Computed values

Calculations on an extra Sc atom in hydrogenated amorphous silicon nitride (SiN:H) with 20% H (charge +1, Fermi level at mid-gap, mean over cells' lowest sites) with HSE06 on r²SCAN geometries (remark: not checked against measurements; the glass is a bond-switching model; the guest binds to a flaw of the glass in some cells) yield a solution energy referenced to the isolated Sc atom of -5.44 eV.

Calculations on Cl_i in amorphous InGaZnO₄ with a low mass density of 5.24 g/cm³ (site where the -1 charge state is a chloride anion, Cl coordinated to one Zn at 2.52 Å and two In at 2.70 and 2.87 Å, EF at the conduction band edge, with respect to 1/2 Cl₂) with DFT-r2SCAN (remark: a learned potential made the glass; not checked against measurements; one site in one model; includes a lasting rearrangement of the glass) yield an energy of formation for charge state -1 of -1.55 eV.

Calculations on the saddle point for N migration into the Al/Ir-terminated (110) surface of IrAl (adsorbed nitrogen at 5.9 atoms per nm² (3 per cell), only the most loosely bound atom going subsurface, between its most favorable sites on the surface and at most 2.15 Å below it) with rev-vdW-DF2 (remark: the layer reconstructs the surface, and other reconstructions may be lower; the saddle leads to a state with another adatom moved) yield a wavenumber ν̃ of the lower of two localised N modes across the path in a static lattice of 410 cm^-1 and a N local vibrational mode (LVM) frequency, higher of two normal to the migration path, host frozen of 761 cm^-1.

Calculations on a hafnium-on-aluminum substitution next to an aluminum-site vacancy (Hf_Al–V_Al) in AlN (charge +1, spin 3/2, about Cs symmetry, nucleus: N with 3 Al at 1.89 to 1.94 Å, 3.54 Å from the atom with the most spin) with r²SCAN on HSE06 geometries (remark: the ground state is unsure; in a test radical the isotropic part was over 25% off the all-electron value) yield a ¹⁴N isotropic hyperfine coupling constant of 16.8 MHz and a ¹⁴N anisotropic hyperfine constant b (A∥ = a + 2b) of 11.8 MHz.

Calculations on a substitutional nitrogen dopant next to a substitutional tin dopant (N_Ge–Sn_Ge) in Ge (net spin moment: 0 μB for charge +1, 1 μB for charge 0) with DFT-HSE06 yield a generalized coordinate change ΔQ, charge states +1/0 of 0.92 amu^½ Å and a maximum displacement of any atom between the q = +1 and q = 0 geometries of 0.02 angstrom.

Calculations on a lanthanum-on-zirconium substitution next to a hydrogen interstitial defect (La_Zr–Hᵢ) in zircon-type ZrSiO₄ (charge -1, spin 1/2, about C1 symmetry, nucleus: Zr with 8 O at 2.15 to 2.36 Å, with the most spin) with DFT-HSE06 (remark: hardly checked against measurements for such a metal; this charge is never the stable one; much of the isotropic part may be the PAW potential's error; the isotropic part is numerically unsure by about 3 MHz; the orbital term is left out, and may be large; the isotropic part lacks core polarization) yield a ⁹¹Zr isotropic hyperfine coupling constant of 161 MHz.

With rev-vdW-DF2, we obtain for the band of the antisymmetric Mo-O stretch of O bonded to two Hf and Mo (mixed with the skeletal bend at Hf bonded to seven O; skeletal bend at Mo bonded to five O; the higher in wavenumber of 2 such; one mode per cell) at the reacting site after the step O-H* + O-MoO2Cl* → (O)2MoO2* + HCl (earlier: MoO2Cl2 binds at O-H and loses Cl as HCl) on hydroxylated monoclinic HfO2(001), with 7.6 bridging OH per nm² (1.1 nm² cell) (remark: not checked against measurements; the product may have lower forms; less sure, as it couples to atoms that were held) an IIR per cell (E ⊥ surface) of 10 km/mol.

With LAK on r²SCAN geometries, we obtain for an O atom (bonded to 1 In, 1 Ga and 1 Zn; 2.70 Å from the defect) at an O vacancy (charge +2; the missing O was bonded to 1 In and 2 Ga; nearest metals In at 2.4 Å, Ga at 2.4 Å, Zn at 2.7 Å, Zn at 2.8 Å and Zn at 3.0 Å) in In-Ga-Zn oxide (amorphous, 1:2:1 metal atomic ratio) (remark: such values missed their lab check; a learned potential made the glass) a ¹⁷O quadrupolar coupling constant C_Q of 4.52 MHz.

With RPBE on r²SCAN geometries, we obtain for a calcium-on-aluminum substitution (Ca_Al) in RuAl in Pm-3m (chemical-potential range limited by precipitation of the pure elements or by vacancies forming spontaneously, without other compounds as competing phases) (remark: not checked against measurements) a defect formation energy of dissolved Ca, Ru-rich chemical potentials, bulk Ca reference of 2.33 eV and a defect formation energy of dissolved Ca, Al-rich chemical potentials, bulk Ca reference of 3.60 eV.

Calculations on vacancy-mediated migration of magnesium in Ta₂N in P-31m (occupying the Ta lattice site, associated with a missing Ta atom) with PBEsol on r²SCAN geometries (remark: the same calculation in r2SCAN missed its lab check) yield an activation energy of diffusion at a fixed vacancy concentration of 3.81 eV.

Calculations on a gain peak (mostly the C-C stretch of CH bonded to two C and Ru; the 2nd highest in wavenumber of 3 such) in the infrared difference spectrum (after less before, reacting groups only, field normal to the surface, 20 cm-1 line width) of the step RuCp2 → C10H9Ru* + H* (RuCp2 dissociates at a C-H bond of a ring) on clean Ru(0001) (A_cell = 1.0 nm²) with r²SCAN+rVV10 (remark: not checked against measurements; the product may have lower forms) yield a height-matched single-line IR intensity gained per simulation cell of 3.9 km/mol.

Calculations on Zn-substituted 3C-SiC (F-43m) at a doping level of 3.0×10²¹ atoms/cm³ (6.25% of C lattice positions) (neutral dopants on a regular lattice, r2SCAN cell of the dopant-free crystal, SOC off) with HSE06 on r²SCAN geometries (remark: not checked against measurements; the valence band edge is ill-defined) yield a calculated first moment of the lowest minority-spin in-gap impurity band above the VBM of 1.99 eV, a calculated bottom of the lowest minority-spin dopant-induced band in the gap, with respect to the VBM of 1.79 eV, a calculated top of the lowest impurity band in the minority-spin channel in the band gap, measured from the valence band maximum of 2.23 eV, an occupied fraction of the lowest minority-spin defect band inside the band gap of 76 %, a Zn character of the lowest minority spin in-gap impurity band of 26 % and a site-projected weight on the neighbors of Zn (lowest in-gap impurity band, minority spin) of 31 %.

Calculations on an In atom (neighbours O at 2.10, 2.12, 2.20 and 2.22 Å; H at 1.83 Å; nearest metal In at 3.04 Å; 1.83 Å from the defect) at an O vacancy with one H 2.5 Å away (charge -1; as H on metal; the missing O was bonded to 3 In and 1 Zn; the metals nearest to the vacant site are In at 1.6 Å, In at 1.8 Å, Zn at 2.7 Å, In at 2.7 Å and In at 3.3 Å) in amorphous In-Ga-Zn oxide (In:Ga:Zn = 5:1:3) with DFT-r2SCAN (remark: such values missed their lab check, which had only other elements; a learned potential made the glass; metals trap two of the electrons, and in HSE06 such forms are almost never as stable as charge +1) yield a ¹¹⁵In NQCC (C_Q) of 269 MHz and an electric-field-gradient (EFG) asymmetry η of 0.62.

Calculations on a strontium-on-hafnium substitution next to an oxygen-site vacancy (Sr_Hf–V_O) in HfZrO₄ in Pc (polar orthorhombic phase, Hf and Zr in alternate (001) planes, charge +1, spin 1/2, on the O site with 2 Hf and 1 Zr at a mean 2.11 Å, about C1 symmetry, nucleus: Zr with 7 O at 2.07 to 2.26 Å, 2.07 Å from the atom with the most spin) with r²SCAN on HSE06 geometries (remark: this charge is never the stable one) yield a ⁹¹Zr quadrupole coupling constant CQ of -26.1 MHz and a N↑ − N↓ in the atom's Voronoi cell of -0.007 electrons.

Calculations on a gallium-on-magnesium substitution next to a lithium-on-magnesium substitution (Ga_Mg–Li_Mg) in MgO (lowest-energy configuration for each charge state) with DFT-HSE06 (remark: not checked against measurements) yield an Ω_rel at q = 0 of -2.0 Å3, a (dE_f/dε_∥)_min over orientations, (001) biaxial strain, tension positive, q = 0 of 26 meV/%, a biaxial strain coefficient of the defect formation energy ((001) plane, tensile positive), highest value over all orientations, charge state 0 of 34 meV/%, a minimum ∂E_form/∂ε over orientations, uniaxial tension along [110] with lateral relaxation, charge state 0 of 12 meV/% and a strain derivative of the defect formation energy for uniaxial stress along [110] (tensile strain positive), charge state 0, maximum over defect orientations of 20 meV/%.

Calculations on a shorted FeCAP made of (001)-oriented Pca21 HfO₂ and (111)-oriented, titanium-terminated TiN electrodes (8 cation planes thick, rock-salt TiN strained to fit the film, abrupt single-domain model, polarization counted from cubic fluorite, with 1 O removed for each outermost cation at its top interface, polarized toward the top interface) with PBEsol with a finer k-mesh on r²SCAN+rVV10 geometries (remark: the same calculation in HSE06 missed its lab check; electrons in the film probably pin an interface's barrier) yield an electron Schottky barrier height with polarization pointing away from the interface of 0.88 eV, a Schottky barrier for electrons ΦBn (P toward the contact) of 0.33 eV, a depth of the valence-band maximum below the electrode Fermi level (P away from the interface) of 3.47 eV and a hole Schottky barrier height with polarization pointing toward the interface of 4.02 eV.

With r²SCAN+rVV10//rev-vdW-DF2, we obtain for the reaction SiH2Cl2* → SiH2Cl* + Cl* on Si-terminated MnP-type RhSi(011) (axes b < a < c) precovered with 4.4 PF3 per nm² (lateral cell area: 1.58 nm²) (remark: not checked against measurements) a reaction energy with each species adsorbed separately of -0.68 eV.

With DD-PBE0 on HSE06 geometries, we obtain for a palladium-on-silicon substitution (Pd_Si) in zinc-blende SiGe in F-43m (an ordered alloy, charge +1, spin 1/2, about C3v symmetry, nucleus: Ge with 4 Si at 2.40 to 2.41 Å, 7.96 Å from the atom with the most spin, mean of 3 alike) (remark: sensitive to the k-mesh) a N↑ − N↓ in the atom's Voronoi cell of 0.012 electrons.

With DD-PBE0 on HSE06 geometries, we obtain for a chromium-on-indium substitution (Cr_In) in cubic In₂O₃ (charge +2, spin 1/2, on the In site with 6 O at a mean 2.19 Å, about C2 symmetry, nucleus: Cr with 6 O at 1.73 to 2.24 Å, part of the defect and with the most spin) a N↑ − N↓ in the atom's Voronoi cell of 1.154 electrons.

With DFT-r2SCAN, we obtain for a silver-on-aluminum substitution (Ag_Al) in alpha-Al₂O₃ in R-3c (net spin moment: 0 μB for charge +2, 1 μB for charge +1) a generalized coordinate change ΔQ, charge states +2/+1 of 1.11 amu^½ Å and a maximum displacement of any atom between the q = +2 and q = +1 geometries of 0.11 angstrom.

With DFT-HSE06, we obtain for Cl on O's site next to interstitial H in monoclinic ZrO2 in P21/c (charge -1, spin 1/2, on the O site with 3 Zr at a mean 2.09 Å, about C1 symmetry, nucleus: Zr with 7 O at 2.05 to 2.28 Å, 3.17 Å from the atom with the most spin) a N↑ − N↓ in the atom's Voronoi cell of 0.118 electrons, an integrated s spin density inside the atomic PAW sphere of 0.007 electrons, a d contribution to the site's PAW-sphere spin magnetisation of 0.083 electrons and a f-orbital spin population in the atom's PAW sphere of 0.001 electrons.

With DFT (LDA), we obtain for the P21/c monoclinic phase of ZrO₂ with Sn dopants occupying 6.25% of cation sites (lattice-matched to the polar phase's (001) plane under +2% biaxial strain, own minimum-energy orientation, cation disorder from a single Zr₃₀Sn₂O₆₄ SQS) (remark: not checked against measurements) a shortest lattice parameter of the pseudocubic cell of 5.106 angstrom, a median of the three pseudocubic lattice parameters of 5.114 angstrom and a longest pseudocubic lattice parameter of 5.321 angstrom.

With B3LYP-D4/C-PCM, we obtain for the second transition state in the aqueous cleavage of the Ge-O bond of Ge(OH)3-OSiH3 (a cluster model of SiGe's oxide) by HF2⁻ (4 further explicit waters, etchant at 1 mol/L, associative path; at this point: Ge-O breaks and H transfer) a distance between the central Ge and the leaving O of 2.224 angstrom and an imaginary frequency (absolute value) of 60 cm^-1.

With RPBE//r²SCAN+rVV10, we obtain for the reaction YI* + 2 F* → Y vacancy + YF2I(g) at a top Y atom (originally bonded to 3 O and 3 F) on fluorine-terminated bixbyite-type Y₂O₃(111) with a F surface density of 3.1 nm⁻² (A = 1.94 nm² per surface cell) (remark: not checked against measurements; a state may be metastable) an energy cost of releasing the etch product from the surface into the gas phase of 5.81 eV.

Calculations on the reaction Rh(CH2CHCHCH2)(Cp)* → Rh(cyclo[CCHCHCHCH])(CH2CHCHCH2)* + H* on Rh(111) precovered with 10.2 O per nm² (lateral cell area: 1.57 nm²) with harmonic transition-state theory on rev-vdW-DF2 (remark: this method missed its lab check on clean surfaces' barriers; only an estimate, as no saddle converged; may be too fast, as any rise to the separated fragments isn't counted) yield a common logarithm of the reaction probability per surface collision from the gas phase at 300 °C, layer blocking not included of 0.0.

With r²SCAN ΔSCF on r²SCAN+rVV10 geometries, we obtain for a C atom (bonded to 3 H and C) of intact adsorbed acetic acid on clean β-Ga₂O₃(010) surface (coverage 0.73 × 10¹⁴ cm⁻²) (remark: its lab check passed, but had no case like this; the surface is metastable, as it has a lower form; at best metastable, as a reacted form is lower; a bond of the surface opens) a C 1s core-level binding energy (CLBE, from the surface's pre-adsorption vacuum level, aligned to one measured peak) of 290.24 eV.

Calculations on C on O's site next to interstitial Li in alpha-quartz SiO2 in P3221 (net spin 1 μB at charge +2 and 2 μB at charge +1, in a metastable form at charge +1) with DFT-r2SCAN (remark: one charge is never the lowest (negative U); the pair isn't bound at some charges; from an extrapolated curve; such values missed their lab check) yield a Franck–Condon shift dFC in charge state +1, from the geometry of charge state +2 of 3.21 eV.

With ωB97M-V/SMD//B3LYP-D4, we obtain for the cleavage by two HF of the Si–N bond of Si(OSiH₃)₃–NHSiH₃, a silicon oxynitride cluster, in aqueous medium (microsolvated by 3 additional H2O, c(preassociated etchant) = 1 mol/L, associative path) (remark: this method missed its lab check; ωB97M-V's Si-N barriers are far below those from measured etch rates) a gas-phase electronic energy component of the Gibbs free energy of activation at 25 °C of 1.1 kJ/mol, a solvation part of ΔG_act (continuum model, T = 25 °C) of -27.4 kJ/mol, a ZPE correction to the activation free energy at 25 °C of 12.4 kJ/mol, a finite-temperature enthalpy correction to the Gibbs free energy barrier (without ZPVE) at 25 °C of -0.9 kJ/mol and an entropy correction (-TΔS) to the Gibbs activation energy at 25 °C of 61.4 kJ/mol.

With PBEsol on rescaled r²SCAN geometries, we obtain for a suspended (111)-oriented film, 1.18 nm in thickness, of Mo in Im-3m (13 atomic layers thick, top surface covered by an ordered fluorine overlayer at 5.8 atoms nm⁻², T = 300 K, current ∥ [1-21]) (remark: not checked against measurements) a ballistic-limit G/W (chemical potential shift Δμ = -0.2 eV) of 6.91 G₀/nm, a ballistic-limit G/W (chemical potential shift Δμ = -0.1 eV) of 7.17 G₀/nm, a ballistic-limit G/W (chemical potential shift Δμ = +0.1 eV) of 7.42 G₀/nm and a ballistic-limit G/W (chemical potential shift Δμ = +0.2 eV) of 5.44 G₀/nm.

With LAK on r²SCAN geometries, we obtain for a Zn atom (bonded to 4 O and 1 H; to 4 O without the defect; 1.90 Å from the defect) at interstitial H (charge -1; as H on metal; nearest metals In at 1.8 Å, Zn at 1.9 Å, Zn at 2.5 Å, Zn at 3.0 Å and Zn at 3.0 Å) in amorphous In-Ga-Zn oxide (In:Ga:Zn = 1:3:6) (remark: such values missed their lab check; a learned potential made the glass; usually not the lowest form at this charge) a nuclear quadrupole coupling constant C_Q of ⁶⁷Zn of 15.2 MHz.

With DFT-HSE06, we obtain for a C vacancy with 2 N in place of 2 Si beside it near the interface of SiO2 on the polar faces of 4H-SiC (distance from interface 1 3.8 Å, within 4H-SiC, (0001) Si-face in contact with SiO₂) (remark: one site in one model) a net spin polarization N↑ − N↓ in charge state +4 of 0.00 μ_B.

Calculations on a Zn atom (bonded to 4 O; 2.42 Å from the defect) at interstitial H (charge +1; as a hydroxyl; nearest metals Zn at 2.2 Å, Ga at 2.3 Å, Zn at 2.4 Å, Zn at 2.6 Å and Ga at 2.6 Å) in a-Ga-Zn-O (cation ratio Ga:Zn = 1:1) with DFT-r2SCAN (remark: not checked against measurements; a learned potential made the glass; without the cell's charged background, about 0.2 eV higher per unit of positive charge; with the core hole its sign may differ) yield an initial-state ΔBE(Zn 1s) vs. the Zn mean in the defect-free film of -0.07 eV and a Zn 1s binding energy shift without final-state effects, relative to the same atom in the absence of the defect of -0.09 eV.